Computed values

Ir(CH₂CHCH₂)₂* + O* -> Ir(CH₂CHCH₂)* + CH₂CH(CH₂)O* on Ir (211) by RPBE//rev-vdW-DF2 (remark: this method puts whole depositions too far uphill) → reaction energy (each species adsorbed separately) 0.60 eV
amorphous-phase Al₃Ir, melt-quenched by LDA on PBEsol geometries (remark: a learned potential made the glass) → density of states at the Fermi level 0.28 states/(eV atom), energy above the P63/mmc crystal 0.158 eV/atom
InGaZnO₄ in the amorphous state, O atom (bonded to 1 In, 1 Ga and 2 Zn; 2.75 Å from the defect) at an O vacancy (charge +2; the missing O was bonded to 2 In and 2 Zn; nearest metals Zn at 2.0 Å, In at 2.2 Å, In at 2.5 Å, Zn at 2.6 Å and Ga at 3.1 Å) by r²SCAN (remark: not checked against measurements; a learned potential made the glass; includes a lasting rearrangement of the glass; without the cell's charged background, about 0.2 eV higher per unit of positive charge; with the core hole its sign may differ) → initial-state O 1s binding-energy shift (relative to its element's mean in the defect-free film) 0.28 eV, initial-state O 1s binding-energy shift (relative to the same atom without the defect) 0.13 eV
0.5 ML O(3-fold hollow)/Mo(110)-(2×1), C atom (bonded to 3 H and C) of intact adsorbed MeCHO, coverage 0.89 per nm² by RPBE ΔSCF on r2SCAN+rVV10 geometries → core-level C 1s binding energy (from the Fermi level, calibrated to one measured line) 284.29 eV
elementary step *Al(N(CH₃)₂)(Me-amd) → *Al(N(CH₃)₂) + *Me-amd on the Al/Ir termination of IrAl(110), Me-amd: N,N'-dimethylacetamidinate by r2SCAN+rVV10//rev-vdW-DF2 (remark: the same calculation in rev-vdW-DF2 missed its lab check; DFT didn't follow the whole path) → activation barrier from the adsorbed reactant 0.94 eV
isolated Sb atom on a suspended pristine 1T-PtSe₂ monolayer, where it lands from below by r2SCAN+rVV10 (remark: this method missed its lab check) → distance from the sheet's mid-plane 2.44 Å
α-cristobalite SiO2(101) with 4.9 single silanols per nm², C atom (in C4H12N2Si; bonded to 3 H and N; one of 4 alike) of the adsorbed product of the step O-SiH(NMe2)2* + H → O-Si(NMe2)2* + H2 (earlier: SiH(NMe2)3 binds at O-H and loses NMe2 as HNMe2), coverage 0.61 per nm² by PBEsol ΔSCF on r2SCAN+rVV10 geometries (remark: its lab check passed, but had no case like this; the product may have lower forms) → core-level C 1s binding energy (from the vacuum level of the adsorbate-free surface, calibrated to one measured line) 291.05 eV
O-site N dopant in amorphous InGaZnO (In/Ga/Zn = 1/2/1) by HSE (remark: a learned potential made the glass; not checked against measurements, and a related check on crystals missed; the sites that gave a value needn't be typical) → standard deviation over sites of the reaction energy of filling the O vacancy (from ½N2, charge 0 when empty and -1 when filled, Fermi level at the conduction band minimum) 0.35 eV, standard deviation over sites of the reaction energy of filling the O vacancy (from ½N2, charge +2 when empty and -1 when filled, Fermi level at the conduction band minimum) 0.59 eV
non-crystalline In-Ga oxide of metal composition In:Ga = 3:1, Ga atom (bonded to 4 O; 3.46 Å from the defect) at interstitial H (charge +1; as a hydroxyl; nearest metals In at 2.4 Å, Ga at 2.7 Å, In at 2.7 Å, In at 2.8 Å and In at 2.9 Å) by LAK on r2SCAN geometries (remark: such values missed their lab check; a learned potential made the glass) → quadrupole coupling C_Q of ⁷¹Ga 14.9 MHz
nickel monoaluminide (Pm-3m, #221), free-standing 0.81 nm thick (110) film, 4 atomic layers by PBEsol on rescaled r2SCAN geometries → density of states at the Fermi level 0.506 states/(eV atom)
HCl adsorbed on the (10-12) facet of TaSi₂ with Si as the terminating layer by RPBE//rev-vdW-DF2 (remark: the same calculation in rev-vdW-DF2 missed its lab check) → adsorption energy (negative if bound) 0.01 eV
Se-site substitutional NH in a single layer of InSe in vacuum by rev-vdW-DF2 → most stable charge with Fermi level in mid gap 0.00 e
aluminum-doped TiO₂ anatase (2 Al in place of titanium and 1 vacant oxygen site in 12 formula units), lowest arrangement found, stress-free, space group C2/m, the ideal anatase cell's axes a ≤ b, single domain at 0 K and fixed strain by GGA-PBEsol (remark: the same calculation in r2SCAN+rVV10 missed its lab check) → mean static permittivity 33.5, static permittivity along a 34.5, static permittivity along b 44.0, static permittivity along c 22.0
non-crystalline In-Zn oxide of metal composition In:Zn = 1:3, O atom (of a hydroxyl; neighbours Zn at 1.96 Å (which has 4 O), Zn at 2.10 Å (5 O), Zn at 2.13 Å (4 O); H at 0.981 Å; 0.98 Å from the defect) at interstitial H (charge +1; as a hydroxyl; nearest metals Zn at 2.5 Å, Zn at 2.5 Å, Zn at 2.6 Å, Zn at 2.6 Å and Zn at 2.6 Å), 1 eV broadening, energy scale calibrated to ZnO's measured peak by LAK with a full core hole on r2SCAN geometries (remark: not checked against measurements; a learned potential made the glass; includes a lasting rearrangement of the glass) → peak cross-section of the O K-edge absorption (1st of 2 peaks) 1.21 Mb, peak cross-section of the O K-edge absorption (2nd of 2 peaks) 0.48 Mb
aqueous-phase oxidation by the HO₂⁻ anion of the Ge–H bond in SiGe modeled as a GeH₂(SiH₃)–H cluster, 3 further explicit waters, etchant at 1 mol/L, one-step oxidation by PBE0-D3(BJ)/SMD//B3LYP-D4 (remark: this method missed its lab check) → Gibbs energy of the reactant complex relative to the separated reactants (25 °C) 33.5 kJ/mol, Gibbs energy of the transition state relative to the separated reactants (Ge-O forms, H-O forms, Ge-H breaks and O-O breaks, 25 °C) 112.4 kJ/mol, Gibbs energy of the product complex relative to the separated reactants (25 °C) -334.1 kJ/mol
aqueous [Bi(H2PO4)(OH)(H2O)4]⁺, pentagonal pyramidal, singlet, ligand bound by 1 phosphoryl O, protonated at phosphoryl O ×2; ligand, in any protonation state: phosphate by ωB97M-V/SMD//B3LYP-D4 with no outer waters → intrinsic atomic orbital charge on Bi 1.81 e, intrinsic atomic orbital charge on the H2PO4 ligand -0.82 e, intrinsic atomic orbital charge on the hydroxide ligand -0.46 e, mean intrinsic atomic orbital charge per water ligand 0.12 e, intrinsic atomic orbital charge on the most positive H 0.437 e